First-principles data

gaseous GeH2I, name: iodogermyl radical by binary-encounter-Bethe (BEB) theory on G0W0 levels//ωB97X-D3(BJ) (remark: not checked against measurements) => electron-impact ionization rate constant (Maxwellian EEDF, Te = 2 eV) 6.2e-16 m³/s, electron-impact ionization rate constant (Maxwellian EEDF, Te = 3 eV) 4.2e-15 m³/s, electron-impact ionization rate constant (Maxwellian EEDF, Te = 5 eV) 2.3e-14 m³/s, electron-impact ionization rate constant (Maxwellian EEDF, Te = 10 eV) 9.6e-14 m³/s
gaseous TeH(CF3), name: hydrido(trifluoromethyl)tellurium by binary-encounter-Bethe (BEB) theory on G0W0 levels//ωB97X-D3(BJ) (remark: not checked against measurements) => electron-impact ionization rate constant (Maxwellian EEDF, Te = 2 eV) 3.4e-16 m³/s, electron-impact ionization rate constant (Maxwellian EEDF, Te = 3 eV) 2.3e-15 m³/s, electron-impact ionization rate constant (Maxwellian EEDF, Te = 5 eV) 1.4e-14 m³/s, electron-impact ionization rate constant (Maxwellian EEDF, Te = 10 eV) 6.7e-14 m³/s
gaseous Al(C5Me5)Me, name: methyl(pentamethylcyclopentadienyl)aluminium by binary-encounter-Bethe (BEB) theory on G0W0 levels//ωB97X-D3(BJ) (remark: not checked against measurements) => electron-impact ionization rate constant (Maxwellian EEDF, Te = 2 eV) 2.5e-15 m³/s, electron-impact ionization rate constant (Maxwellian EEDF, Te = 3 eV) 1.3e-14 m³/s, electron-impact ionization rate constant (Maxwellian EEDF, Te = 5 eV) 6e-14 m³/s, electron-impact ionization rate constant (Maxwellian EEDF, Te = 10 eV) 2.7e-13 m³/s
gaseous GaOBr, name: bromooxogallium by binary-encounter-Bethe (BEB) theory on G0W0 levels//ωB97X-D3(BJ) (remark: not checked against measurements) => electron-impact ionization rate constant (Maxwellian EEDF, Te = 2 eV) 2.1e-16 m³/s, electron-impact ionization rate constant (Maxwellian EEDF, Te = 3 eV) 1.8e-15 m³/s, electron-impact ionization rate constant (Maxwellian EEDF, Te = 5 eV) 1.2e-14 m³/s, electron-impact ionization rate constant (Maxwellian EEDF, Te = 10 eV) 6.1e-14 m³/s
gaseous Cr(CO)6, name: hexacarbonylchromium by binary-encounter-Bethe (BEB) theory on G0W0 levels//ωB97X-D3(BJ) (remark: not checked against measurements) => electron-impact ionization rate constant (Maxwellian EEDF, Te = 2 eV) 5.5e-16 m³/s, electron-impact ionization rate constant (Maxwellian EEDF, Te = 3 eV) 3.6e-15 m³/s, electron-impact ionization rate constant (Maxwellian EEDF, Te = 5 eV) 2.2e-14 m³/s, electron-impact ionization rate constant (Maxwellian EEDF, Te = 10 eV) 1.2e-13 m³/s
gaseous Ge(OH)(dmamp), name: (1-dimethylamino-2-methyl-2-propoxo)(hydroxo)germanium by binary-encounter-Bethe (BEB) theory on G0W0 levels//ωB97X-D3(BJ) (remark: not checked against measurements) => electron-impact ionization rate constant (Maxwellian EEDF, Te = 2 eV) 7.7e-16 m³/s, electron-impact ionization rate constant (Maxwellian EEDF, Te = 3 eV) 5.7e-15 m³/s, electron-impact ionization rate constant (Maxwellian EEDF, Te = 5 eV) 3.6e-14 m³/s, electron-impact ionization rate constant (Maxwellian EEDF, Te = 10 eV) 1.9e-13 m³/s
gaseous CF3CH2I, name: 1,1,1-trifluoro-2-iodoethane by binary-encounter-Bethe (BEB) theory on G0W0 levels//ωB97X-D3(BJ) (remark: not checked against measurements) => electron-impact ionization rate constant (Maxwellian EEDF, Te = 2 eV) 3.1e-16 m³/s, electron-impact ionization rate constant (Maxwellian EEDF, Te = 3 eV) 2.4e-15 m³/s, electron-impact ionization rate constant (Maxwellian EEDF, Te = 5 eV) 1.5e-14 m³/s, electron-impact ionization rate constant (Maxwellian EEDF, Te = 10 eV) 7.9e-14 m³/s
gaseous Si(vinyl)3, name: trivinylsilicon by binary-encounter-Bethe (BEB) theory on G0W0 levels//ωB97X-D3(BJ) (remark: not checked against measurements) => electron-impact ionization rate constant (Maxwellian EEDF, Te = 2 eV) 1.1e-15 m³/s, electron-impact ionization rate constant (Maxwellian EEDF, Te = 3 eV) 6.2e-15 m³/s, electron-impact ionization rate constant (Maxwellian EEDF, Te = 5 eV) 3.3e-14 m³/s, electron-impact ionization rate constant (Maxwellian EEDF, Te = 10 eV) 1.5e-13 m³/s
gaseous W(CO)5(NMe3), name: pentacarbonyl(trimethylamine)tungsten by binary-encounter-Bethe (BEB) theory on Hartree-Fock orbitals with an ωB97M-V threshold (remark: not checked against measurements; its ionization threshold is unsure) => electron-impact ionization rate constant (Maxwellian EEDF, Te = 2 eV) 1.7e-15 m³/s, electron-impact ionization rate constant (Maxwellian EEDF, Te = 3 eV) 8.5e-15 m³/s, electron-impact ionization rate constant (Maxwellian EEDF, Te = 5 eV) 4.1e-14 m³/s, electron-impact ionization rate constant (Maxwellian EEDF, Te = 10 eV) 1.9e-13 m³/s
gaseous Ga(SiH3)2, name: bis(silyl)gallium by binary-encounter-Bethe (BEB) theory on G0W0 levels//ωB97X-D3(BJ) (remark: not checked against measurements) => electron-impact ionization rate constant (Maxwellian EEDF, Te = 2 eV) 9.2e-16 m³/s, electron-impact ionization rate constant (Maxwellian EEDF, Te = 3 eV) 5.4e-15 m³/s, electron-impact ionization rate constant (Maxwellian EEDF, Te = 5 eV) 2.8e-14 m³/s, electron-impact ionization rate constant (Maxwellian EEDF, Te = 10 eV) 1.2e-13 m³/s
gaseous W(C2Me2)(CO)5, name: (2-butyne)pentacarbonyltungsten by binary-encounter-Bethe (BEB) theory on Hartree-Fock orbitals with an ωB97M-V threshold (remark: not checked against measurements) => electron-impact ionization rate constant (Maxwellian EEDF, Te = 2 eV) 1.4e-15 m³/s, electron-impact ionization rate constant (Maxwellian EEDF, Te = 3 eV) 7.5e-15 m³/s, electron-impact ionization rate constant (Maxwellian EEDF, Te = 5 eV) 3.8e-14 m³/s, electron-impact ionization rate constant (Maxwellian EEDF, Te = 10 eV) 1.8e-13 m³/s
gaseous InMe2(hfac), name: (hexafluoroacetylacetonato)dimethylindium by binary-encounter-Bethe (BEB) theory on G0W0 levels//ωB97X-D3(BJ) (remark: not checked against measurements) => electron-impact ionization rate constant (Maxwellian EEDF, Te = 2 eV) 3.6e-16 m³/s, electron-impact ionization rate constant (Maxwellian EEDF, Te = 3 eV) 3.3e-15 m³/s, electron-impact ionization rate constant (Maxwellian EEDF, Te = 5 eV) 2.5e-14 m³/s, electron-impact ionization rate constant (Maxwellian EEDF, Te = 10 eV) 1.5e-13 m³/s
gaseous MnCp(CO)2(NCMe), name: (acetonitrile)dicarbonyl(cyclopentadienyl)manganese by binary-encounter-Bethe (BEB) theory on G0W0 levels//ωB97X-D3(BJ) (remark: not checked against measurements) => electron-impact ionization rate constant (Maxwellian EEDF, Te = 2 eV) 1.7e-15 m³/s, electron-impact ionization rate constant (Maxwellian EEDF, Te = 3 eV) 9e-15 m³/s, electron-impact ionization rate constant (Maxwellian EEDF, Te = 5 eV) 4.5e-14 m³/s, electron-impact ionization rate constant (Maxwellian EEDF, Te = 10 eV) 2.1e-13 m³/s
gaseous Cu(acac)(C2H4), name: (acetylacetonato)(ethylene)copper by binary-encounter-Bethe (BEB) theory on G0W0 levels//ωB97X-D3(BJ) (remark: not checked against measurements) => electron-impact ionization rate constant (Maxwellian EEDF, Te = 2 eV) 7.4e-16 m³/s, electron-impact ionization rate constant (Maxwellian EEDF, Te = 3 eV) 5.2e-15 m³/s, electron-impact ionization rate constant (Maxwellian EEDF, Te = 5 eV) 3.1e-14 m³/s, electron-impact ionization rate constant (Maxwellian EEDF, Te = 10 eV) 1.6e-13 m³/s
gaseous WCl5(NMe3), name: pentachloro(trimethylamine)tungsten by binary-encounter-Bethe (BEB) theory on G0W0 levels//ωB97X-D3(BJ) (remark: not checked against measurements) => electron-impact ionization rate constant (Maxwellian EEDF, Te = 2 eV) 8.2e-16 m³/s, electron-impact ionization rate constant (Maxwellian EEDF, Te = 3 eV) 7e-15 m³/s, electron-impact ionization rate constant (Maxwellian EEDF, Te = 5 eV) 4.7e-14 m³/s, electron-impact ionization rate constant (Maxwellian EEDF, Te = 10 eV) 2.4e-13 m³/s
gaseous ScCl3(PMe3), name: trichloro(trimethylphosphine)scandium by binary-encounter-Bethe (BEB) theory on G0W0 levels//ωB97X-D3(BJ) (remark: not checked against measurements) => electron-impact ionization rate constant (Maxwellian EEDF, Te = 2 eV) 5.9e-16 m³/s, electron-impact ionization rate constant (Maxwellian EEDF, Te = 3 eV) 5.4e-15 m³/s, electron-impact ionization rate constant (Maxwellian EEDF, Te = 5 eV) 3.7e-14 m³/s, electron-impact ionization rate constant (Maxwellian EEDF, Te = 10 eV) 1.9e-13 m³/s
gaseous InMe(NEt2), name: (diethylamido)(methyl)indium by binary-encounter-Bethe (BEB) theory on G0W0 levels//ωB97X-D3(BJ) (remark: not checked against measurements) => electron-impact ionization rate constant (Maxwellian EEDF, Te = 2 eV) 1.2e-15 m³/s, electron-impact ionization rate constant (Maxwellian EEDF, Te = 3 eV) 7e-15 m³/s, electron-impact ionization rate constant (Maxwellian EEDF, Te = 5 eV) 3.7e-14 m³/s, electron-impact ionization rate constant (Maxwellian EEDF, Te = 10 eV) 1.7e-13 m³/s
gaseous CF2Br, name: bromodifluoromethyl radical by binary-encounter-Bethe (BEB) theory on G0W0 levels//ωB97X-D3(BJ) (remark: not checked against measurements) => electron-impact ionization rate constant (Maxwellian EEDF, Te = 2 eV) 1.2e-16 m³/s, electron-impact ionization rate constant (Maxwellian EEDF, Te = 3 eV) 1.1e-15 m³/s, electron-impact ionization rate constant (Maxwellian EEDF, Te = 5 eV) 8.1e-15 m³/s, electron-impact ionization rate constant (Maxwellian EEDF, Te = 10 eV) 4.6e-14 m³/s
gaseous NiMe2, name: dimethylnickel by binary-encounter-Bethe (BEB) theory on G0W0 levels//ωB97X-D3(BJ) (remark: not checked against measurements; a ground state's spin is unsure) => electron-impact ionization rate constant (Maxwellian EEDF, Te = 2 eV) 2.8e-16 m³/s, electron-impact ionization rate constant (Maxwellian EEDF, Te = 3 eV) 2.1e-15 m³/s, electron-impact ionization rate constant (Maxwellian EEDF, Te = 5 eV) 1.3e-14 m³/s, electron-impact ionization rate constant (Maxwellian EEDF, Te = 10 eV) 6.5e-14 m³/s
gaseous Fe(C6H6)(C4H6), name: (benzene)(butadiene)iron by binary-encounter-Bethe (BEB) theory on G0W0 levels//ωB97X-D3(BJ) (remark: not checked against measurements) => electron-impact ionization rate constant (Maxwellian EEDF, Te = 2 eV) 1.9e-15 m³/s, electron-impact ionization rate constant (Maxwellian EEDF, Te = 3 eV) 1e-14 m³/s, electron-impact ionization rate constant (Maxwellian EEDF, Te = 5 eV) 5.1e-14 m³/s, electron-impact ionization rate constant (Maxwellian EEDF, Te = 10 eV) 2.3e-13 m³/s
gaseous Pt(CO)2(NMe3), name: dicarbonyl(trimethylamine)platinum by binary-encounter-Bethe (BEB) theory on G0W0 levels//ωB97X-D3(BJ) (remark: not checked against measurements) => electron-impact ionization rate constant (Maxwellian EEDF, Te = 2 eV) 1.1e-15 m³/s, electron-impact ionization rate constant (Maxwellian EEDF, Te = 3 eV) 7e-15 m³/s, electron-impact ionization rate constant (Maxwellian EEDF, Te = 5 eV) 3.8e-14 m³/s, electron-impact ionization rate constant (Maxwellian EEDF, Te = 10 eV) 1.8e-13 m³/s
gaseous SnCl2(NH2), name: amidodichlorotin by binary-encounter-Bethe (BEB) theory on G0W0 levels//ωB97X-D3(BJ) (remark: not checked against measurements) => electron-impact ionization rate constant (Maxwellian EEDF, Te = 2 eV) 3.8e-16 m³/s, electron-impact ionization rate constant (Maxwellian EEDF, Te = 3 eV) 3.2e-15 m³/s, electron-impact ionization rate constant (Maxwellian EEDF, Te = 5 eV) 2.1e-14 m³/s, electron-impact ionization rate constant (Maxwellian EEDF, Te = 10 eV) 1e-13 m³/s
gaseous SiH3(CH2SiMe3), name: (trimethylsilylmethyl)silane by binary-encounter-Bethe (BEB) theory on G0W0 levels//ωB97X-D3(BJ) (remark: not checked against measurements) => electron-impact ionization rate constant (Maxwellian EEDF, Te = 2 eV) 4e-16 m³/s, electron-impact ionization rate constant (Maxwellian EEDF, Te = 3 eV) 3.8e-15 m³/s, electron-impact ionization rate constant (Maxwellian EEDF, Te = 5 eV) 2.7e-14 m³/s, electron-impact ionization rate constant (Maxwellian EEDF, Te = 10 eV) 1.5e-13 m³/s
gaseous n-C3F7OCF=CF2, name: perfluoro(propyl vinyl ether) by binary-encounter-Bethe (BEB) theory on G0W0 levels//ωB97X-D3(BJ) (remark: not checked against measurements) => electron-impact ionization rate constant (Maxwellian EEDF, Te = 2 eV) 7.7e-17 m³/s, electron-impact ionization rate constant (Maxwellian EEDF, Te = 3 eV) 9.4e-16 m³/s, electron-impact ionization rate constant (Maxwellian EEDF, Te = 5 eV) 9.7e-15 m³/s, electron-impact ionization rate constant (Maxwellian EEDF, Te = 10 eV) 7.7e-14 m³/s